Computed values

## Cs2SnBr2Cl2I2 [Fmmm, no. 69]
DFT-PBEsol results
me*: 0.33 m_e

## K5LiO2Po [P4/mmm, no. 123]
DFT-PBEsol results
me*: 0.33 m_e

## SrMgTe2 [R-3m]
DFT (LDA) results
me*: 0.31 m_e

## Li4CuNCl2 [Immm]
DFT-PBEsol results
remark: doubtful
me*: 0.46 m_e

## NaLiHgSiSe4 [I-4, no. 82]
HISS results
me*: 0.20 m_e

## copper aluminum telluride [Pm, no. 6]
r²SCAN+D3(BJ) results
remark: doubtful
me*: 0.50 m_e

## AgHg2BSe4 [I-4]
hybrid DFT (HSE06) results
me*: 0.07 m_e

## Mg2LaNbO6 [I4/m, no. 87]
HLE16 results
remark: doubtful
me*: 4.90 m_e

## LiMgAuSe2 [Pccm, no. 49]
DFT-PBEsol results
me*: 0.68 m_e

## La2AlSbTe6 [Cm, no. 8]
rVV10 results
remark: doubtful
me*: 0.25 m_e

## Rb2LaBiS4 [P2/m, no. 10]
vdW-DF3-opt1 results
me*: 0.40 m_e

## Cs2Mg2Si2O7 [P-31m, no. 162]
TM results
me*: 0.38 m_e

## HgPbS2 [Cm, no. 8]
DFT-PBEsol results
remark: doubtful
me*: 0.68 m_e

## La2CuAsS5 [Ima2, no. 46]
HISS results
me*: 0.57 m_e

## NaTlZnS2 [C2/m, no. 12]
DFT-PBEsol results
me*: 0.50 m_e

## Na2YSbTe4 [P2/m, no. 10]
DFT-PBEsol results
remark: doubtful
me*: 0.18 m_e

## RbAsTe2 [R3m]
LMBJ results
me*: 0.16 m_e

## Na2ScSbS4 [P2/m, no. 10]
MS0 results
remark: doubtful
me*: 0.43 m_e

## NaInP2Se3S3 [P1, no. 1]
rVV10 results
me*: 0.30 m_e

## Ba2AuP [Fm-3m, no. 225]
vdW-DF2 results
me*: 0.17 m_e

## SrCdO2 [Pnma, no. 62]
DFT-PBEsol results
me*: 0.25 m_e

## PbZn4S4Te [R3m, no. 160]
hybrid DFT (HSE06) results
me*: 0.77 m_e

## K3AuSeS [R3c, no. 161]
SOGGA11 results
me*: 0.54 m_e

## Ba4CuAuO4Cl2 [C2/m]
DFT-PBEsol results
me*: 0.85 m_e